We ran scalar-relativistic r²SCAN on an isolated pair of neutral Ne and Ba atoms (lowest electronic state found, positive if the Ba end is positive) (remark: the basis may hold a barely bound electron too tightly) and found that its μ at 0.35 Å separation is 0.65 D.
When the gas-phase dissociative electron attachment e⁻ + AsClBr → AsCl + Br⁻ is calculated with PBE0-D3(BJ)//ωB97X-D3(BJ) (remark: not checked against measurements), the thermodynamic threshold energy at 0 K is -0.57 eV.
When thiophene adsorbed on bare C54-TiSi2(001) (associative (non-dissociative) adsorption at 0.64 nm⁻²) is calculated with rev-vdW-DF2 (remark: not checked against measurements; the thin slab distorts; the surface is metastable, as it has a lower form), the ΔE$_{ads}$ (negative means binding) is -1.74 eV.
We ran LC-ωPBE-D3(BJ)/SMD//B3LYP-D4 with no outer waters on the aqueous conversion of [GeF(OH)3(H2O)] (trigonal bipyramidal, singlet) to [GeF(OH)3] (tetrahedral, singlet) (equation balanced using liquid H2O) (remark: not checked against measurements) and found that its ΔG° at 25 °C is -10.9 kJ/mol.
When a $\mathrm{Sn_{W}}$ center in WSi$_2$ (tungsten disilicide) [I4/mmm, tetragonal] (Δμ$_i$ ≤ 0 and vacancy E$_f$ ≥ 0 as the only bounds on the rich limits, no limits from other compounds) is calculated with PBEsol on r²SCAN geometries (remark: not checked against measurements; may not be converged with the cell's size), the defect formation energy of dissolved Sn, W-rich chemical potentials, bulk Sn reference is 5.98 eV and the defect formation energy of dissolved Sn, Si-rich chemical potentials, bulk Sn reference is 4.64 eV.
We ran a collision-limit estimate on PBE0-D3(BJ) on the gas-phase reaction MgCp(NEt2) → MgCp + NEt2 (remark: not checked against measurements) and found that its log₁₀ of the upper-bound high-pressure-limit rate coefficient in s⁻¹ at 200 °C is -12.1, its log₁₀ of the upper-bound high-pressure-limit rate coefficient in s⁻¹ at 300 °C is -6.7 and its log₁₀ of the upper-bound high-pressure-limit rate coefficient in s⁻¹ at 400 °C is -3.0.
We ran r²SCAN+rVV10 on one H2 molecule in glassy SiO$_2$ (site of lowest insertion energy in one supercell, nearest atom of the unperturbed glass 3.22 Å from its center, tightest contact H–O 2.97 Å) (remark: not checked against measurements; a learned potential made the glass) and found that its binding energy of the dissolved species in the host (free gas as zero, negative if bound) is -0.11 eV and its vibrational zero-point contribution to the solution energy E$_{sol}$ is 0.04 eV.
We ran one-shot HSE06 on r²SCAN+rVV10 orbitals and geometries on a (001)-oriented freestanding β-Ga$_2$O$_3$ (C2/m) film 6 cation layers thick (planes indexed in a 12.2 × 3.0 × 5.8 Å lattice, (2×1) surface mesh, loading of 4 H$_2$O/37 Å² on each face) (remark: not checked against measurements; some molecules are loosely bound and turn easily; sensitive to the arrangement of H; the k-mesh can miss a band edge) and found that its EA (bulk band edge, mean of both faces) is 4.06 eV.